| Formula | Symmetry | Theory | Result | expt. |
|---|---|---|---|---|
| CrNi$_{6}$Sn | No. 123 | DFT-r2SCAN | volumetric mass density 9.25 g/cm^3; decomposition energy (negative if stable) 30 meV per atom; cohesive energy of the solid 4.37 eV/atom; electronic DOS g(E$_{F}$) 0.80 per eV per atom | - |
| ScMg$_{3}$Rh$_{4}$ | No. 166 | DFT-r2SCAN | volumetric mass density 7.26 g/cm^3; decomposition energy (negative if stable) -2 meV per atom; cohesive energy of the solid 4.53 eV/atom; electronic DOS g(E$_{F}$) 0.43 per eV per atom | - |
| Hg2Tl7 | C2/m | DFT-r2SCAN | volumetric mass density 11.56 g/cm^3; decomposition energy (negative if stable) 6 meV per atom; cohesive energy of the solid 1.72 eV/atom; electronic DOS g(E$_{F}$) 0.48 per eV per atom | - |
| Mn$_{2}$Ge$_{3}$O$_{8}$ | No. 12 | r2SCAN+U | volumetric mass density 5.43 g/cm^3; decomposition energy (negative if stable) 4 meV per atom | - |
| PdAuSe4 | P2/m | DFT-r2SCAN | volumetric mass density 7.57 g/cm^3; decomposition energy (negative if stable) 4 meV per atom; cohesive energy of the solid 3.14 eV/atom; electronic DOS g(E$_{F}$) 0.43 per eV per atom | - |
| zircon-type hafnium(IV) silicate | - | DFT-r2SCAN | volumetric mass density 6.95 g/cm^3; decomposition energy (negative if stable) -40 meV per atom; cohesive energy of the solid 7.18 eV/atom | density 6.97 g/cm³ (hafnon, calculated from X-ray cell, synthetic) |
| Ba$_{3}$CaSi$_{2}$ | No. 72 | optB86b-vdW | volumetric mass density 3.96 g/cm^3; decomposition energy (negative if stable) 49 meV per atom; electronic DOS g(E$_{F}$) 0.03 per eV per atom | - |
| ScZr$_{4}$N$_{4}$ | No. 87 | DFT-r2SCAN | volumetric mass density 6.41 g/cm^3; decomposition energy (negative if stable) 45 meV per atom; cohesive energy of the solid 6.89 eV/atom; electronic DOS g(E$_{F}$) 0.37 per eV per atom | - |
| SrLuCuS3 | Cmcm | r2SCAN+rVV10 | volumetric mass density 5.65 g/cm^3; decomposition energy (negative if stable) -51 meV per atom; cohesive energy of the solid 5.26 eV/atom | - |
| Ti3Nb | Pmmn | DFT-r2SCAN | volumetric mass density 5.63 g/cm^3; decomposition energy (negative if stable) 70 meV per atom; cohesive energy of the solid 5.05 eV/atom; electronic DOS g(E$_{F}$) 1.14 per eV per atom | - |
| CuTi$_{4}$Se$_{8}$ | No. 216 | r2SCAN+rVV10 | volumetric mass density 5.29 g/cm^3; decomposition energy (negative if stable) 7 meV per atom; cohesive energy of the solid 4.69 eV/atom; electronic DOS g(E$_{F}$) 0.51 per eV per atom | - |
| Mn$_{2}$Fe$_{3}$Al$_{4}$ | No. 164 | DFT-PBEsol | volumetric mass density 6.00 g/cm^3; decomposition energy (negative if stable) 108 meV per atom; electronic DOS g(E$_{F}$) 0.73 per eV per atom | - |
| zinc blende ZnO | - | r2SCAN+rVV10 | volumetric mass density 5.78 g/cm^3; decomposition energy (negative if stable) 9 meV per atom; cohesive energy of the solid 3.92 eV/atom | ZnO (P63mc): cohesive energy 3.78 eV per atom (heats of formation); ZnO (zincite, P63mc): density 5.68 g/cm³ (from specific gravity) |
| AgCuZrTe3 | C2/m | r2SCAN+rVV10 | volumetric mass density 6.73 g/cm^3; decomposition energy (negative if stable) -6 meV per atom; cohesive energy of the solid 4.05 eV/atom | - |
| Y$_{4}$InN$_{3}$ | No. 194 | DFT-r2SCAN | volumetric mass density 5.95 g/cm^3; decomposition energy (negative if stable) 32 meV per atom; cohesive energy of the solid 5.76 eV/atom; electronic DOS g(E$_{F}$) 0.23 per eV per atom | - |
| In$_{3}$GaSb$_{4}$ | No. 215 | r2SCAN+rVV10 | volumetric mass density 5.66 g/cm^3; decomposition energy (negative if stable) 12 meV per atom; cohesive energy of the solid 2.96 eV/atom | - |
| ZnIn5S8 | F-43m | r2SCAN+rVV10 | volumetric mass density 4.74 g/cm^3; decomposition energy (negative if stable) 42 meV per atom; cohesive energy of the solid 3.58 eV/atom; electronic DOS g(E$_{F}$) 0.20 per eV per atom | - |
| Gd$_{2}$Mo$_{2}$O$_{7}$ | No. 88 | r2SCAN+U | volumetric mass density 7.35 g/cm^3; decomposition energy (negative if stable) -30 meV per atom | - |
| Mg2Pd3In3 | R-3m | DFT-r2SCAN | volumetric mass density 7.38 g/cm^3; decomposition energy (negative if stable) 24 meV per atom; cohesive energy of the solid 3.43 eV/atom; electronic DOS g(E$_{F}$) 0.38 per eV per atom | - |
| Fe$_{4}$CoGe | No. 123 | DFT-PBEsol | volumetric mass density 8.76 g/cm^3; decomposition energy (negative if stable) 86 meV per atom; electronic DOS g(E$_{F}$) 0.42 per eV per atom | - |
| NdAlGe | No. 109 | DFT-r2SCAN | volumetric mass density 6.07 g/cm^3; decomposition energy (negative if stable) -61 meV per atom; electronic DOS g(E$_{F}$) 0.05 per eV per atom | - |
| GdFe$_{2}$Ge$_{2}$ | No. 139 | DFT-r2SCAN | volumetric mass density 8.16 g/cm^3; decomposition energy (negative if stable) -24 meV per atom; cohesive energy of the solid 4.67 eV/atom; electronic DOS g(E$_{F}$) 0.34 per eV per atom | - |
| Ti$_{3}$PtC | No. 167 | DFT-r2SCAN | volumetric mass density 8.22 g/cm^3; decomposition energy (negative if stable) -33 meV per atom; cohesive energy of the solid 6.41 eV/atom; electronic DOS g(E$_{F}$) 0.30 per eV per atom | - |
| ScCo$_{2}$Sn$_{2}$ | No. 59 | DFT-r2SCAN | volumetric mass density 7.55 g/cm^3; decomposition energy (negative if stable) 65 meV per atom; cohesive energy of the solid 4.23 eV/atom; electronic DOS g(E$_{F}$) 0.54 per eV per atom | - |